First-principles data

Compound & System & Functional & Remark & Result \\
\hline
OH-terminated α-cristobalite SiO$_{2}$(101) with 4.9 single Si-OH groups per nm² & band of the bend of OH bonded to Si (the higher in wavenumber of 2 such; one mode per cell) at the reacting site after the step O-H* + Hf(OMe)4 → O-Hf(OMe)3* + MeOH, computational cell 1.6 nm² in area & rev-vdW-DF2 & not checked against measurements; the product may have lower forms & infrared intensity per cell for polarization perpendicular to the surface 1.0 km/mol \\
AlN(10-10) with OH and H coadsorbed one per site on all first-layer Al and N atoms respectively & band of the Al-O stretch of OH bonded to Al (mixed with the bend of OH bonded to Al; motion of the slab's own bonds; 4 modes per cell) at the reacting site before the step O-H* + HfCl4 → O-HfCl3* + HCl, computational cell 0.9 nm² in area & rev-vdW-DF2 & not checked against measurements & infrared intensity per cell for polarization perpendicular to the surface 210 km/mol \\
amorphous HfO2 with 6.7 OH per nm² & band of the Hf-Cl stretch of Cl bonded to Hf (mixed with the antisymmetric Hf-O stretch of OH bonded to two Hf; 2 modes per cell) at the reacting site before the step O-HfCl3* + H2O → O-HfCl2(OH)* + HCl (earlier: HfCl4 binds at O-H and loses Cl as HCl), 1.2 nm² cell & GGA-PBEsol & not checked against measurements; one small patch, and a learned potential made the glass; less sure, as it couples to atoms that were held; rough, from few k-points & infrared intensity per cell, sum of the two in-plane polarizations 180 km/mol \\
hydroxylated (0001) surface of α-Al$_{2}$O$_{3}$ at a bridging OH coverage of 15.3 nm⁻² & band of the O-H stretch of weakly hydrogen-bonded OH bonded to two Al (the lower in wavenumber of 2 such; 2 modes per cell) at the reacting site after the step Ru(chd)(CO)3 → Ru(chd)(CO)2* + CO (chd = 1,3-cyclohexadiene), computational cell 1.4 nm² in area & GGA-PBEsol & not checked against measurements; the product may have lower forms & infrared intensity per cell for polarization perpendicular to the surface 170 km/mol \\
Ge(100)-(2×1), with one SH and one H on each dimer, and every SH on the same side of the row & band of the bend of GeH bonded to three Ge (2 modes per cell) at the reacting site before the step S-H* + MoO2Cl2 → S-MoO2Cl* + HCl, 1.3 nm² cell & GGA-PBEsol & not checked against measurements; rough, from few k-points & infrared intensity per cell, sum of the two in-plane polarizations 1100 km/mol \\
β-Si$_{3}$N$_{4}$(0001) surface terminated with 6.0 NH$_{2}$ and 6.0 NH per nm² & band of the antisymmetric N-H stretch of weakly hydrogen-bonded NH2 bonded to Si (3 modes per cell) at the reacting site before the step N-H* + Ru(EtCp)(dmpd) → N-Ru(EtCp)* + Hdmpd (dmpd = 2,4-dimethylpentadienyl), computational cell 1.5 nm² in area & r2SCAN+rVV10 & not checked against measurements & infrared intensity per cell for polarization perpendicular to the surface 11 km/mol \\
clean Si(001)-2×1 & band of the rock of SnH3 bonded to Ge (2 modes per cell) at the reacting site after the step SnH4(g) → SnH3* + H* (at neighbouring atoms of two dimers in one row (bare Ge and bare Ge)), 2.4 nm² cell & GGA-PBEsol & not checked against measurements; the product may have lower forms & infrared intensity per cell for polarization perpendicular to the surface 0.5 km/mol \\
bare Mo(110) & band of the rock of CH3 bonded to Al (the lower in wavenumber of 2 such; one mode per cell) at the reacting site after the step AlMe2(OiPr) → AlMe(OiPr)* + Me*, 1.1 nm² cell & rev-vdW-DF2 & not checked against measurements; the product may have lower forms & infrared intensity per cell for polarization perpendicular to the surface 0.3 km/mol \\
amorphous InGaZnO4 with 6.9 OH per nm² & band of the antisymmetric W-F stretch of F bonded to W (one mode per cell) at the reacting site before the step O-H* + O-WF5* → (O)2WF4* + HF (earlier: WF6 binds at O-H and loses F as HF), 1.2 nm² cell & GGA-PBEsol & not checked against measurements; one small patch, and a learned potential made the glass & infrared intensity per cell for polarization perpendicular to the surface 5.3 km/mol \\
Ru(0001) with 0.25 ML of O in hcp hollows, (2×2) & band of the C-H stretch of CH3 bonded to N (the lower in wavenumber of 2 such; one mode per cell) at the reacting site after the step SiMe3(NMe2) → SiMe3* + NMe2*, computational cell 1.0 nm² in area & GGA-PBEsol & not checked against measurements; the product may have lower forms & infrared intensity per cell for polarization perpendicular to the surface 0.8 km/mol \\